r²SCAN predicts that triclinic Ti6Ta5NbN14 in P1, no. 1 has a formation energy of -1.57 eV/atom.

r²SCAN+rVV10 gives monoclinic AlH2SICl2 in P21, no. 4 a formation energy of -0.94 eV/atom.